First-principles data

PBE0-D3(BJ)//ωB97X-D3(BJ) predicts that the reaction BiI3(g) → BiI2(g) + I(g) (remark: not checked against measurements) has a bond dissociation energy at 0 K of 1.98 eV.
B2GP-PLYP-D3(BJ)//ωB97X-D3(BJ) predicts that the gas-phase dissociation GaMe2(CH2tBu) → GaMe(CH2tBu) + CH3 (remark: not checked against measurements) has a bond dissociation energy at 0 K of 3.15 eV.
r2SCAN-D4//ωB97X-D3(BJ) predicts that the gas-phase dissociation InEt(hmds) → In(hmds) + C2H5 (hmds: bis(trimethylsilyl)amido) (remark: not checked against measurements) has a bond dissociation energy at 0 K of 0.49 eV.
ωB97M-V//ωB97X-D3(BJ) gives the reaction HfOI(g) → HfO(g) + I(g) (remark: not checked against measurements) a bond dissociation energy at 0 K of 2.61 eV.
ωB97M-V//ωB97X-D3(BJ) predicts that the gas-phase dissociation Mo(acac)2 → Mo(acac) + acac (acac: acetylacetonato) (remark: not checked against measurements; a ground state's spin is unsure) has a bond dissociation energy at 0 K of 5.49 eV.
B2GP-PLYP-D3(BJ)//ωB97X-D3(BJ) predicts that the gas-phase dissociation SnMe4 → SnMe3 + CH3 (remark: not checked against measurements) has a bond dissociation energy at 0 K of 2.93 eV.
CCSD(T)//ωB97X-D3(BJ) predicts that the removal of CO from gaseous AlH3(CO) to leave AlH3 (remark: not checked against measurements) has a bond dissociation energy at 0 K of 0.40 eV.
PBE0-D3(BJ)//ωB97X-D3(BJ) predicts that the removal of CH2F from gaseous CH2FCF3 to leave CF3 (parent molecule: 1,1,1,2-tetrafluoroethane) (remark: not checked against measurements) has a bond dissociation energy at 0 K of 3.96 eV.
PBE0-D3(BJ)//ωB97X-D3(BJ) gives the reaction WHF5(g) → WF5(g) + H(g) (remark: not checked against measurements) a bond dissociation energy at 0 K of 1.97 eV.
PBE0-D3(BJ)//ωB97X-D3(BJ) gives the gas-phase dissociation GeH(NMe2)2 → Ge(NMe2)2 + H (remark: not checked against measurements) a bond dissociation energy at 0 K of 1.34 eV.
ωB97M-V//ωB97X-D3(BJ) predicts that the removal of NH2 from gaseous RhF(NH2) to leave RhF (remark: not checked against measurements; a ground state's spin is unsure) has a bond dissociation energy at 0 K of 2.68 eV.
B2GP-PLYP-D3(BJ)//ωB97X-D3(BJ) predicts that the gas-phase dissociation B(tBu)Cl2 → B(tBu)Cl + Cl (remark: not checked against measurements) has a bond dissociation energy at 0 K of 5.15 eV.
ωB97M-V//ωB97X-D3(BJ) gives the gas-phase dissociation SnMe2(NMe2) → SnMe2 + NMe2 (remark: not checked against measurements) a bond dissociation energy at 0 K of 1.54 eV.
B2GP-PLYP-D3(BJ)//ωB97X-D3(BJ) gives the gas-phase dissociation MoO2Me → Mo(O)Me + O (remark: not checked against measurements) a bond dissociation energy at 0 K of 6.79 eV.
PBE0-D3(BJ)//ωB97X-D3(BJ) gives the gas-phase dissociation SnHI2 → SnHI + I (remark: not checked against measurements) a bond dissociation energy at 0 K of 1.50 eV.
ωB97M-V//ωB97X-D3(BJ) gives the gas-phase dissociation SnMe(CF3) → Sn(CF3) + CH3 (remark: not checked against measurements) a bond dissociation energy at 0 K of 2.43 eV.
CCSD(T)//ωB97X-D3(BJ) predicts that the reaction BH(PH3)(g) → B(PH3)(g) + H(g) (remark: not checked against measurements; a ground state's spin is unsure) has a bond dissociation energy at 0 K of 3.79 eV.
CCSD(T)//ωB97X-D3(BJ) predicts that the reaction Si(SiH3)F(g) → Si(SiH3)(g) + F(g) (remark: not checked against measurements) has a bond dissociation energy at 0 K of 5.96 eV.
B2GP-PLYP-D3(BJ)//ωB97X-D3(BJ) predicts that the gas-phase dissociation MoClBr → MoCl + Br (remark: not checked against measurements) has a bond dissociation energy at 0 K of 3.39 eV.
CCSD(T)//ωB97X-D3(BJ) predicts that the reaction GaH2(AsH3)(g) → GaH(AsH3)(g) + H(g) (remark: not checked against measurements) has a bond dissociation energy at 0 K of 1.83 eV.
ωB97M-V//ωB97X-D3(BJ) gives the gas-phase dissociation SnMe(vinyl) → Sn(vinyl) + CH3 (remark: not checked against measurements) a bond dissociation energy at 0 K of 2.39 eV.
r2SCAN-D4//ωB97X-D3(BJ) gives the gas-phase dissociation TaCl3(NMe2) → TaCl2(NMe2) + Cl (remark: not checked against measurements; a ground state's spin is unsure) a bond dissociation energy at 0 K of 4.68 eV.
r2SCAN-D4//ωB97X-D3(BJ) predicts that the gas-phase dissociation SnMe3(NHtBu) → SnMe2(NHtBu) + CH3 (remark: not checked against measurements) has a bond dissociation energy at 0 K of 2.51 eV.
B2GP-PLYP-D3(BJ)//ωB97X-D3(BJ) predicts that the gas-phase dissociation Hf(NH2)(NMe2)2 → Hf(NH2)(NMe2) + NMe2 (remark: not checked against measurements) has a bond dissociation energy at 0 K of 3.82 eV.
CCSD(T)//ωB97X-D3(BJ) gives the gas-phase dissociation CHCl=CHCl → CHCl + CHCl (parent molecule: (Z)-1,2-dichloroethylene) (remark: not checked against measurements; a ground state's spin is unsure; spin-contaminated) a bond dissociation energy at 0 K of 6.58 eV.
CCSD(T)//ωB97X-D3(BJ) gives the gas-phase dissociation SiMe(SiH3) → SiMe + SiH3 (remark: not checked against measurements) a bond dissociation energy at 0 K of 2.57 eV.
ωB97M-V//ωB97X-D3(BJ) predicts that the gas-phase dissociation GaCl(PH3) → GaCl + PH3 (remark: not checked against measurements) has a bond dissociation energy at 0 K of 0.12 eV.
ωB97M-V//ωB97X-D3(BJ) predicts that the reaction WOF2(g) → WF2(g) + O(g) (remark: not checked against measurements; a ground state's spin is unsure) has a bond dissociation energy at 0 K of 7.22 eV.
B2GP-PLYP-D3(BJ)//ωB97X-D3(BJ) gives the gas-phase dissociation TaCl3(OiPr) → TaCl2(OiPr) + Cl (remark: not checked against measurements) a bond dissociation energy at 0 K of 4.34 eV.
B2GP-PLYP-D3(BJ)//ωB97X-D3(BJ) gives the reaction GeH2Br2(g) → GeHBr2(g) + H(g) (remark: not checked against measurements) a bond dissociation energy at 0 K of 3.26 eV.
B2GP-PLYP-D3(BJ)//ωB97X-D3(BJ) predicts that the gas-phase dissociation HfCl(OH) → Hf(OH) + Cl (remark: not checked against measurements; the spin-orbit correction may lower a closed shell slightly too much) has a bond dissociation energy at 0 K of 5.24 eV.
CCSD(T)//ωB97X-D3(BJ) predicts that the reaction CoOF(g) → CoF(g) + O(g) (remark: not checked against measurements; some of this molecule's thresholds have a large triples correction; a ground state's spin is unsure) has a bond dissociation energy at 0 K of 4.74 eV.